DFT results

Compound	Space group	Theory	Result
Cs₂PtF₆	P3̄m1	HSE06	calculated minimum direct band gap 4.98 eV
LiBi₂InTe₄	R3̄m	r2SCAN+rVV10	static relative permittivity 168.5